formula  system  theory  remark  result
amorphous oxide with a metal composition of In:Ga:Zn = 1:1:2  non-defective  HSE06 ΔSCF on r2SCAN geometries  such values missed their lab check; a learned potential made the glass  change in the mean binding-energy difference O 1s less Ga 2p (relative to crystalline β-Ga2O3, mean over 6 quenched samples) -0.24 eV; change in the mean binding-energy difference O 1s less Ga 2p (relative to crystalline β-Ga2O3, lowest of 6 quenched samples) -0.34 eV; change in the mean binding-energy difference O 1s less Ga 2p (relative to crystalline β-Ga2O3, highest of 6 quenched samples) -0.10 eV; scatter (1σ) of the change in the mean binding-energy difference O 1s less Ga 2p (over 6 quenched samples) 0.08 eV; change in the mean binding-energy difference O 1s less In 3d (relative to crystalline In2O3, mean over 6 quenched samples) 0.12 eV; change in the mean binding-energy difference O 1s less In 3d (relative to crystalline In2O3, lowest of 6 quenched samples) 0.06 eV
Na adatom on free-standing graphene with a H-passivated six-atom pore (one ring missing), one H on each of the 6 rim atoms  -  rev-vdW-DF2 on r2SCAN+rVV10 geometries  the same calculation in r2SCAN+rVV10 missed its lab check  binding energy (at its deepest site, against the free atom, positive if bound) 0.63 eV; energy relative to the free atom (at the transition state for passing through) 0.38 eV; energy relative to an adatom on the pristine sheet (at its deepest site) 0.08 eV; energy relative to an adatom on the pristine sheet (at the transition state for passing through) 1.09 eV